{"compound": "α-quartz SiO2", "system": "pair made of Mg incorporated on the Si sublattice and N incorporated on the O sublattice, lowest-energy structure taken separately for each charge", "method": "HSE06", "remark": "depends on the cell's size; not checked against measurements", "rate of change with pressure of E_T − E_V for the (+2/+1) level [meV/GPa]": -168, "d[E_C − ε(+2/+1)]/dP [meV/GPa]": 273}
{"compound": "rhombohedral LaAlO3", "system": "Bi incorporated on the Al sublattice, lowest-energy structure taken separately for each charge", "method": "r2SCAN", "remark": "rough, as the host's stress is far from linear; not checked against measurements", "rate of change with pressure of E_T − E_V for the (+2/0) level [meV/GPa]": 35, "d[E_C − ε(+2/0)]/dP [meV/GPa]": -41}